Calculated properties

At the r2SCAN+U level, CsAgNiF5 [Imma] shows an Ag atomic magnetic moment μ(Ag) of -0.51 μ_B and a Ni atomic magnetic moment μ(Ni) of 1.70 μ_B.
At the r²SCAN level, Ca5Zn2Sb [I4/mcm] shows a Sb atomic magnetic moment μ(Sb) of 0.03 μ_B.
According to r2SCAN+U+rVV10, KTl2VCl6 [R-3] has a V atomic magnetic moment μ(V) of 1.75 μ_B.
According to r²SCAN, GdCoC2 [Amm2] has a Gd atomic magnetic moment μ(Gd) of 6.97 μ_B and a Co atomic magnetic moment μ(Co) of -0.13 μ_B.
At the r²SCAN level, NbCrPt2 [P4/mmm] shows a Nb atomic magnetic moment μ(Nb) of -0.63 μ_B and a Cr atomic magnetic moment μ(Cr) of 2.72 μ_B.
According to r²SCAN, BaRhZnIn2 [P4/mmm] has a Ba atomic magnetic moment μ(Ba) of 0.06 μ_B and a Rh atomic magnetic moment μ(Rh) of 0.08 μ_B.
According to r²SCAN, Ni3IrGa4 [I4/mmm] has an Ir atomic magnetic moment μ(Ir) of 0.10 μ_B.
According to r2SCAN+U, cubic spinel CoFe2O4 has a Co atomic magnetic moment μ(Co) of -2.44 μ_B, a Fe atomic magnetic moment μ(Fe) of 4.00 μ_B and an O atomic magnetic moment μ(O) of 0.26 μ_B.